Calculated properties

[PET-OMat-S (machine-learned potential)] triclinic Ge3Mo8Si3Ti2 (P1, no. 1), point defect Ti_Ge^0 (next to 2 Ge and 8 Mo), supercell size: 32 atoms, reference: pure elements: E_f = 0.69 eV